DFT results

Formula	Symmetry	Case	Functional	Result
In9LaCa2	I4/mmm	ordered, space group I4/mmm, 56% unlike pairs	PBEsol	formation energy per atom -0.4 eV/atom
LaRbSe2	R-3m	-	HSE06	calculated energy band gap 3.1 eV
AgHfGe2	P4/nmm	-	HSE06	C33 162.3 GPa; C44 68.79 GPa; Voigt-Reuss-Hill Poisson ratio ν_VRH 0.269; polycrystalline longitudinal sound velocity 4.493 km s⁻¹; transverse sound velocity vt of the polycrystalline aggregate 2.525 km s⁻¹; Debye temperature ΘD from the average sound velocity 320.4 K
ordered Cs0.5K2.5Sb	P3m1	-	LDA	bulk modulus 17 GPa